F/NH-terminated β-Si$_{3}$N$_{4}$(0001) (6.0 F/nm², 6.0 NH/nm²), etch step (*N)2SiF2 + HCl(g) → (*N)SiClF2 + *NH (HCl breaking the Si-N back bond; once the site has reacted with 1 HF; the site also has a dative bond to *NH2), cell area 1.50 nm² | transition-state theory on r2SCAN+rVV10 (remark: this method missed its lab check on barriers) | log10 of the rate of crossing the barrier in s⁻¹ (from the gas at 1 Torr, per free site, 25 °C): -30.4 | log10 of the rate of crossing the barrier in s⁻¹ (from the gas at 1 Torr, per free site, 250 °C): -16.6 | log10 of the rate of crossing the barrier in s⁻¹ (from the gas at 1 Torr, per free site, 600 °C): -9.1 | log10 of the rate constant of crossing the barrier in s⁻¹ (from the adsorbed state, 25 °C): -26.5 | log10 of the rate constant of crossing the barrier in s⁻¹ (from the adsorbed state, 250 °C): -10.4 | log10 of the rate constant of crossing the barrier in s⁻¹ (from the adsorbed state, 600 °C): -1.8
complex of one oxygen vacancy and 2 hydrogen atoms near the interface of Al$_{2}$O$_{3}$ on Ge(001), interface 1 (upper Ge(001) against Al$_{2}$O$_{3}$) + 0.4 Å into a-Al$_{2}$O$_{3}$ | HISS (remark: one site in one model; shallow levels aren't counted; the passivant doesn't stay bonded at the defect; includes a wider rearrangement of the stack; its rebonding leaves an atom further out short of a bond) | stable charge with the Fermi level at the VBM of Ge: 2 e | stable charge with the Fermi level at the CBM of Ge: 0.00 e
sapphire (Al$_{2}$O$_{3}$), $\mathrm{H_{i}}$-$\mathrm{Ga_{Al}}$ associate, global-minimum configuration found for each charge state | DFT-HSE06 (remark: not checked against measurements) | transition level above valence band (+1/-1): 5.34 eV | pressure coefficient of the transition level's height above the valence band (+1/-1): 6 meV/GPa | pressure coefficient of the transition level's depth below the conduction band (+1/-1): 45 meV/GPa
reaction Ru(dmpd)2(g) + 7/6 O2(g) → Ru(s) + 11/6 Hdmpd(g) + 7/6 CO2(g), Hdmpd: 2,4-dimethyl-1,3-pentadiene, dmpd: 2,4-dimethylpentadienyl | rev-vdW-DF2 (remark: this method missed its lab check, putting depositions too far uphill) | electronic reaction energy: -5.64 eV | reaction free energy with each gas at 1 bar (200 °C): -6.61 eV | reaction free energy with each gas at 1 bar (300 °C): -6.81 eV | reaction free energy with each gas at 1 bar (400 °C): -7.02 eV
glassy Ga$_{2}$O$_{3}$, random O atom, non-defective | r2SCAN with half a core hole (remark: such values missed their lab check; a learned potential made the glass) | onset of the O K-edge absorption (where the cross-section reaches 0.25 Mb, with 1 eV broadening, calibrated to ZnO's measured peak, mean over the 5 sites where it's bonded to 4 Ga): 532.90 eV | centroid of the O K-edge absorption (over 528 to 548 eV, with 1 eV broadening, calibrated to ZnO's measured peak, mean over 64 sites): 539.43 eV | centroid of the O K-edge absorption (over 528 to 548 eV, with 1 eV broadening, calibrated to ZnO's measured peak, lowest of 64 sites): 538.68 eV | centroid of the O K-edge absorption (over 528 to 548 eV, with 1 eV broadening, calibrated to ZnO's measured peak, highest of 64 sites): 539.87 eV | scatter (1σ) of the centroid of the O K-edge absorption (over 64 sites): 0.24 eV | centroid of the O K-edge absorption (over 528 to 548 eV, with 1 eV broadening, calibrated to ZnO's measured peak, mean over the 3 sites where it's bonded to 2 Ga): 538.83 eV
Ge(100)-(2×1) surface with one OH and one H per dimer (all OH on the same side of the dimer row), etch step (*Ge)2(*GeH)Ge(OH) + H2O(g) + H2O(g) → (*Ge)2Ge(OH)2 + *GeH2 + H2O(g) (H2O breaking the Ge-Ge dimer bond, with a second H2O as the proton's relay), at the Ge (initially O 1.80 Å, Ge 2.44/2.45/2.51 Å) where the 2.51 Å bond breaks, 1.28 nm² cell area | HSE06-D3(BJ)//r2SCAN+rVV10 with a ωB97M-V cluster correction (remark: r2SCAN+rVV10 missed its lab check on barriers; a higher saddle may lie on the way; the saddle covers only part of the step) | activation barrier (from the adsorbed state): 1.54 eV | transition-state energy (relative to the separated reactants): 0.23 eV | reverse barrier (from the adsorbed products): 0.95 eV
amorphous ternary oxide containing indium and zinc in a mole ratio of 5 to 1, O atom (bonded to 3 In and 1 Zn; 2.96 Å from the defect) at an O vacancy with one H 2.8 Å away (charge -1; as H on metal; the missing O was bonded to 3 In; the metals nearest to the vacant site are In at 1.5 Å, In at 1.9 Å, In at 2.3 Å, In at 2.8 Å and In at 3.4 Å) | LAK on r2SCAN geometries (remark: such values missed their lab check; a learned potential made the glass; metals trap two of the electrons, and in HSE06 such forms are almost never as stable as charge +1) | quadrupole coupling C_Q of ¹⁷O: -2.66 MHz
NiSi (Pnma, No. 62), Pt diffusion by exchange with a vacancy, initial Pt substitution on the Si sublattice with an Si vacancy, most stable pair places Pt on a Ni site, setting b < a < c, chemical-potential bounds set by the pure elements or zero vacancy formation energy, no other compounds considered | RPBE on r2SCAN geometries (remark: the same calculation in r2SCAN missed its lab check; may not be converged with the cell's size; diffusion in real samples may be far faster) | activation energy of diffusion with equilibrium vacancies (Ni-rich): 1.61 eV | activation energy of diffusion with equilibrium vacancies (Si-rich): 2.54 eV
interstitial C atom close to the interface between Al$_{2}$O$_{3}$ and 4H-SiC(0001), 3.6 Å into the 4H-SiC from interface 2, the C face, (000-1), of 4H-SiC against Al2O3, bonded to 1 C + 3 Si at charge +2, bonded to 1 C + 3 Si at charge -2 | DFT-HSE06 (remark: one site in one model; not converged with the cell's size; this method missed its lab check; includes rebonding) | mass-weighted displacement ΔQ between the charge states (+2/0): 6.3 amu^½ Å
amorphous multicomponent oxide with In, Ga and Zn cations in a mole ratio of 1:3:2, Zn atom (neighbours O at 1.92, 1.97, 2.00 and 2.20 Å; nearest metal Ga at 2.89 Å; 2.12 Å from the defect) at an O vacancy (charge +2; the missing O was bonded to 2 Ga and 1 Zn; nearest metals Ga at 1.9 Å, Zn at 2.1 Å, Ga at 2.6 Å, Ga at 3.2 Å and Zn at 3.3 Å) | LAK ΔSCF on r2SCAN geometries (remark: not checked against measurements; a learned potential made the glass; without the cell's charged background, about 0.2 eV higher per unit of positive charge) | core-level Zn 2p binding-energy shift (relative to its element's mean in the defect-free film): 0.80 eV
SiO2 on the polar faces of 4H-SiC (model 4), added F atom (bonded to 1 H at 0.94 Å; 2.2 Å into the amorphous SiO2 from the interface at the Si face (0001) of 4H-SiC) at a regular C-C bond with added 2 F (charge +1; spin moment 1 μB; 0.1 Å into the 4H-SiC from the interface at the Si face (0001) of 4H-SiC) in a stack | PBEsol ΔSCF on HSE06 geometries (remark: atoms' shifts narrowly missed their lab check; one small model of the interface; the mean of any spin-split line; the passivant doesn't stay bonded at the defect; a bond of the stack has broken; the named bond stays whole, and another breaks) | core-level F 1s binding energy (from the valence band maximum of 4H-SiC, calibrated to one measured line): 685.18 eV
bare m-HfO$_{2}$($\bar{1}$11) surface, surface Hf atom (bonded to 6 O, and to Cl of the adsorbate; 1.3 Å below the adsorbate-free surface's top heavy atom; one of 2 alike) beside reacted SiH3Cl (split into SiH3 (on O) and Cl (on Hf)), at a coverage of 0.76/nm² | r2SCAN ΔSCF on r2SCAN+rVV10 geometries (remark: its lab check passed, but had no case like this; other products may be lower; less sure for a transition metal in a compound) | core-level Hf 4f7/2 binding-energy shift (relative to the substrate's own line): 0.15 eV | initial-state part of the Hf 4f7/2 shift (relative to the substrate's own line): 0.11 eV | final-state (screening) part of the Hf 4f7/2 shift (relative to the substrate's own line): 0.04 eV
amorphous ternary oxide containing indium and zinc in a mole ratio of 1 to 2, O atom (bonded to 1 In and 3 Zn; 3.38 Å from the defect) at interstitial H (charge +1; as a hydroxyl; nearest metals Zn at 2.3 Å, Zn at 2.4 Å, Zn at 2.5 Å, In at 2.6 Å and Zn at 2.7 Å) | DFT-r2SCAN (remark: such values missed their lab check; a learned potential made the glass; includes a lasting rearrangement of the glass) | quadrupole coupling C_Q of ¹⁷O: 2.52 MHz | field-gradient asymmetry η: 0.28
bixbyite In$_{2}$O$_{3}$ (Ia$\bar{3}$, No. 206), $\mathrm{V_{In}}$-$\mathrm{N_{O}}$ associate, charge 0, spin 1, on the In site with 6 O at a mean 2.19 Å, about C1 symmetry, nucleus: O with 4 In at 2.17 to 2.22 Å, 2.91 Å from the atom with the most spin | r2SCAN on HSE06 geometries (remark: the sign means little, as η is near 1) | quadrupole coupling eQVzz/h of ¹⁷O: -0.94 MHz
diamond cubic Si (Fd$\bar{3}$m, No. 227), $\mathrm{Cr_{i}}$-$\mathrm{Au_{Si}}$ associate, charge 0, spin 3/2, about C3v symmetry, nucleus: Cr with 9 Si at 2.51 to 2.75 Å and 1 Au at 2.61 Å, part of the defect and with the most spin | DD-PBE0 on HSE06 geometries (remark: may be spin-contaminated; sensitive to the k-mesh) | net spin on the atom (in its Voronoi cell): 3.288 electrons
acetylacetone (enol) adsorbed on bare Ag(111), coverage 0.87 per nm², intact | rev-vdW-DF2 (remark: the same calculation in r2SCAN+rVV10 missed its lab check) | adsorption energy (negative if bound): -0.56 eV
gaseous Co(SiH3)(CO)3, name: tricarbonyl(silyl)cobalt | CCSD(T)//ωB97X-D3(BJ) (remark: not checked against measurements; spin-contaminated) | vertical electron affinity: 0.72 eV | adiabatic electron affinity (the anion is rearranged): 1.91 eV | anion vertical detachment energy (the anion is rearranged): 2.49 eV
ZrSiO4 (I41/amd), P on Si's site next to interstitial H, charge 0, atom: Zr with 8 O at 2.12 to 2.30 Å, 3.1 Å from the defect | PBEsol ΔSCF on r2SCAN geometries (remark: such values missed their lab check, which had only other elements) | core-level Zr 3d binding-energy shift (relative to the perfect crystal): -0.28 eV
gaseous As(NH2)(NHtBu)2, name: aminobis(tert-butylamino)arsine | ωB97M-V//ωB97X-D3(BJ) | change in the cation's energy on relaxing from the neutral's geometry: -0.27 eV
hydroxylated α-cristobalite SiO$_{2}$(101) (single silanols, 4.9 OH/nm²), Cl atom (in Cl3HOV; bonded to V; one of 2 alike) of the adsorbed product of the step O-H* + VOCl3 → O-VCl3(OH)*, at a coverage of 0.61/nm² | r2SCAN ΔSCF on r2SCAN+rVV10 geometries (remark: its lab check passed, but had no case like this; the product may have lower forms) | core-level Cl 2p3/2 binding energy (from the vacuum level of the adsorbate-free surface, calibrated to one measured line): 204.54 eV
boundary diffusion of Ca in fcc Rh along the Σ11 (113)[1$\bar{1}$0] symmetric tilt boundary | DFT-PBEsol (remark: the same calculation in r2SCAN missed its lab check) | activation energy including any defect formation (along [1-10]): 2.75 eV | activation energy including any defect formation (along [33-2]): 3.37 eV | activation energy in the easiest direction minus the bulk's: -0.76 eV | activation energy in the easiest direction minus the bulk's, plus the segregation energy: -1.37 eV
amorphous ternary oxide containing indium and gallium in a mole ratio of 2 to 1, Ga atom (bonded to 5 O; 3.82 Å from the defect) at an O vacancy (charge 0; the missing O was bonded to 2 In and 1 Ga; nearest metals Ga at 1.6 Å, In at 2.0 Å, In at 2.6 Å, In at 3.1 Å and In at 3.4 Å) | DFT-r2SCAN (remark: not checked against measurements; a learned potential made the glass; with the core hole its sign may differ) | initial-state Ga 1s binding-energy shift (relative to its element's mean in the defect-free film): -0.23 eV | initial-state Ga 1s binding-energy shift (relative to the same atom without the defect): -0.08 eV
hydrolytic cleavage of the gallium–nitrogen bond of the GaN model compound Ga(OH)F(H$_{2}$O)-NHGa(OH)$_{2}$(H$_{2}$O) by H$_{3}$O⁺ in aqueous acid, microsolvated by 3 additional H2O, c(etchant) = 1 mol/L, bond hydrolysis | B3LYP-D4/C-PCM (remark: this method missed its lab check; the metal has fewer neighbors than in many solids, so may react far more easily than its film; the metal may hold too few waters; ωB97M-V's barriers on metals are below measured ones; forms with a further bridge, which can be much lower, were left out) | Gibbs energy rise at 25 °C (between the two points that set ωB97M-V's barrier): 64.4 kJ/mol
strontium and tungsten co-doped HfO$_{2}$, monoclinic P21/c polymorph, 6.25% and 6.25% of cation sites respectively, cell and ions relaxed to zero stress, single Hf$_{28}$Sr$_{2}$W$_{2}$O$_{64}$ SQS cell | r2SCAN+rVV10 (remark: not checked against measurements) | mean optical permittivity: 4.70
wurtzite AlN (P63mc), Be on Al's site next to a vacancy of N, charge -1, spin 1/2, about Cs symmetry, nucleus: N with 4 Al at 1.88 to 1.90 Å, 1.9 Å from the atom with the most spin | DD-PBE0 on HSE06 geometries | isotropic ¹⁴N hyperfine coupling a: 17.5 MHz | axial ¹⁴N hyperfine coupling b (A∥ = a + 2b): 1.51 MHz | quadrupole coupling eQVzz/h of ¹⁴N: 0.13 MHz | net spin on the atom (in its Voronoi cell): 0.035 electrons
fluorinated rutile SnO2(110), with 9.3 F per nm², reaction Sn(Me2amd)* + 3 F* → Sn vacancy + SnF3(Me2amd)(g) (Me2amd = N,N'-dimethylacetamidinate) at a top Sn atom (originally bonded to 5 O and 1 F), 1.29 nm² cell | r2SCAN+rVV10 (remark: not checked against measurements; sensitive to the slab's thickness) | desorption energy of the etch product: 5.54 eV
reaction Hf(NH2)Cp2Cl* → Hf(NH2)Cp2* + Cl* on Hf/N-terminated HfN(100) | harmonic transition-state theory on r2SCAN+rVV10//rev-vdW-DF2 (remark: the same calculation in rev-vdW-DF2 missed its lab check on barriers; a lower minimum than the products' lies just after the saddle) | log10 of the backward rate constant in s⁻¹ (300 °C, per site at unit coverages): 9.0
Hf$_{0.5}$Zr$_{0.5}$O$_{2}$:Pr (Pca2₁, 18.8% cation-site substitution, 4.69% of O sites vacant for charge balance), cell and ions relaxed to zero stress, single Hf$_{13}$Zr$_{13}$Pr$_{6}$O$_{61}$ SQS cell | DFT-r2SCAN (remark: not checked against measurements; the polar phase is strongly distorted) | lattice constant a: 5.281 Å | lattice constant b: 5.167 Å | lattice constant c: 5.196 Å
amorphous ternary oxide containing indium and zinc in a mole ratio of 1 to 3, O atom (bonded to 1 In and 3 Zn; 3.79 Å from the defect) at two interstitial H from a split H2 (charge 0; as one H on metal and a hydroxyl; the metals nearest to either H are Zn at 1.6 Å, Zn at 2.3 Å, Zn at 2.4 Å, Zn at 2.4 Å and Zn at 2.6 Å) | LAK on r2SCAN geometries (remark: such values missed their lab check; a learned potential made the glass) | quadrupole coupling C_Q of ¹⁷O: 0.75 MHz
amorphous multicomponent oxide with In, Ga and Zn cations in a mole ratio of 1:2:1, O atom (bonded to 2 Ga and 1 Zn; 3.97 Å from the defect) at an O vacancy holding one H (charge +1; as H on metal; the missing O was bonded to 2 Ga and 1 Zn; nearest metals Ga at 1.7 Å, Zn at 2.2 Å, Ga at 2.9 Å, Ga at 3.0 Å and Zn at 3.3 Å) | DFT-r2SCAN (remark: such values missed their lab check; a learned potential made the glass; includes a lasting rearrangement of the glass) | quadrupole coupling C_Q of ¹⁷O: -4.70 MHz | field-gradient asymmetry η: 0.56
gaseous Fe(C6H4N)(C5H5) (C6H4N has SMILES [N-]=C=C1C=CC=C1), from the P212121 crystal, 4 f.u. per primitive cell | rev-vdW-DF2 | dipole moment: 5.01 D | lowest harmonic wavenumber: 39 cm-1 | mean Fe-C bond length: 2.033 Å
amorphous In-Ga-Zn oxide (In:Ga:Zn = 1:4:1), Ga atom (neighbours O at 1.86, 1.86, 1.86 and 1.87 Å; nearest metal Ga at 2.86 Å; 2.34 Å from the defect) at an O vacancy (charge +2; the missing O was bonded to 1 In and 3 Ga; nearest metals Ga at 2.1 Å, Ga at 2.2 Å, Ga at 2.3 Å, In at 2.5 Å and Ga at 3.1 Å) | HSE06 on r2SCAN geometries (remark: such values missed their lab check; a learned potential made the glass; includes a lasting rearrangement of the glass) | quadrupole coupling C_Q of ⁷¹Ga: 17.0 MHz | field-gradient asymmetry η: 0.24